Calculated properties

VASP (PBE, initial state) gives a surface with F–Si(O)(O)–Si–H dimers under −1% strain a Si 2p core-level shift of the left atom of 1.71 eV and a right-atom Si 2p core level shift of -0.08 eV.
r²SCAN+rVV10 gives Li₃NpO₅ in C2/m a volume per atom of 12.3 Å3/atom.
r²SCAN+rVV10 gives B2 VFe a formation enthalpy of -0.06 eV per atom.
r2SCAN gives CuAl₃Te₅ in P1 a formation enthalpy of -0.49 eV per atom.
r2SCAN predicts that thulium disulfide (TmS₂) in P2₁/c (remark: 4f moments left out) has a total magnetic moment per atom of 0.00 Bohr magnetons per atom.
Our DFT code (r²SCAN) predicts that arsenic-doped ZnTe with a dopant concentration of 10^17 cm⁻³, grown at 1000 °C and anion share 0.5 (remark: in holes, at the solubility limit) has a log10 of the doping limit in cm⁻³ of 20.23.
r2SCAN predicts that Dy₂Ni₃B₆ in Cmmm has a formation enthalpy of -0.62 eV per atom.
r²SCAN+rVV10 gives TiNbS₄ in C2/m a volume per atom of 19.3 Å3/atom.